First-principles data

| Compound | Space group | Case | Theory | Remark | Result |
|---|---|---|---|---|---|
| Mn3Ge | Pm-3m | +1.5% uniaxial strain along [001] | DFT (r2SCAN) | doubtful | energy relative to the unstrained structure 1.190 meV per atom; uniaxial stress σ (positive in tension) 2.105 GPa |
| Cd5SeTe4 | I-4m2 | - | Stillinger-Weber (force field) | - | arithmetic mean of the Voigt and Reuss shear moduli 21.51 GPa; E_Hill 55.60 GPa; C11 75.19 GPa; C12 25.02 GPa; C13 33.39 GPa; C33 67.29 GPa |
| pyrochlore Ru2Ca2O7 | - | - | DFT-LDA | - | average DOS within approximately ±0.4 eV of the Fermi level 0.679 states/eV per atom |
| ZnHgSe2 | Ima2 | - | SCAN0 | doubtful: it includes the strain energy of another functional's geometry | energy per atom referenced to the R3m atomic arrangement -7.149 meV per atom |
| SrBa4Te5 | R-3m | - | PET-MAD-S 1.6 (machine-learned potential) | - | compression modulus 31 GPa |
| Hg3Ta | P-6m2 | on the lattice of TaAu3 | DFT (PBEsol) | - | Debye temperature from elastic constants 228.0 K |
| MgPbS2 | P3m1 | at 4 GPa | AM05 | - | direction-averaged hole mass m_h (harmonic mean) 0.586 m_e |
| Pd4Co4W | Cm | - | DFT (r2SCAN) | - | net magnetic moment μ 0.70 Bohr magnetons per atom |